First-principles data

A Ru atom (in O3Ru; bonded to 3 O, and to 2 Ru of the surface) of the adsorbed product of the step RuO4 → RuO3* + O* on clean (0001) surface of ruthenium (surface coverage 0.99 nm⁻²) was studied in PBEsol ΔSCF on r²SCAN+rVV10 geometries (remark: its lab check passed, but had no case like this; the product may have lower forms; less sure for a transition metal in a compound), where its Ru 3d5/2 binding energy (referenced to the Fermi level, calibrated to one measured line) equals 281.44 eV and its Ru 3d5/2 binding energy shift relative to the substrate peak equals 1.44 eV. A surface Ru atom (bonded to 6 Al and 4 Ru, and to C and O of the adsorbate; 0.1 Å above the adsorbate-free surface's top heavy atom) beside reacted HCOOH (split into CHO2 (on Al and Ru) and H (on Ru)) on bare RuAl(110) (coverage 1.00 per nm²) was studied in PBEsol ΔSCF on r²SCAN+rVV10 geometries (remark: its lab check passed, but had no case like this; its calibration, in a metal, may not carry over; other products may be lower), where its Ru 3d5/2 binding energy (referenced to the Fermi level, calibrated to one measured line) equals 278.76 eV.